{"compound": "PtIrGe2", "space_group": "Pmn2_1, orthorhombic", "system": "(100) surface, 5.5-Å-thick slab", "method": "rev-vdW-DF2", "remark": "doubtful: it includes the strain energy of another functional's geometry", "surface formation energy [J/m2]": 1.7}
{"compound": "FeSi-type chromium monosilicide", "system": "(001) surface, 11.4-Å-thick slab", "method": "r2SCAN", "remark": "doubtful: it includes the strain energy of another functional's geometry", "surface formation energy [J/m2]": 2.3}
{"compound": "NiCo2Fe", "space_group": "I-4m2, tetragonal", "system": "(100) surface, 3.5-Å-thick slab", "method": "EAM (force field)", "surface formation energy [J/m2]": 2.0}
{"compound": "MgGaAlO4", "space_group": "R3m, rhombohedral", "system": "(11-20) surface, 7.9-Å-thick slab", "method": "BLYP", "remark": "doubtful: it includes the strain energy of another functional's geometry", "surface formation energy [J/m2]": 0.8}